formula & symmetry & functional & remark & energy of mixing from AuSn4 and AgSn4 in the Ccce structure [meV/atom] \\
\hline
orthorhombic AgAuSn$_{8}$ & #21 & HSE06 hybrid DFT & doubtful: the cell and its end members may not have kept one structure & 0.646 \\